Calculated properties

Sr2Ba2IrRhO8 (Amm2) by SevenNet-0 (machine-learned potential) (remark: doubtful: the cell and its end members may not have kept one structure) → mixing enthalpy with respect to I4mm SrBaRhO₄ and I4mm SrBaIrO₄ -13.93 meV atom⁻¹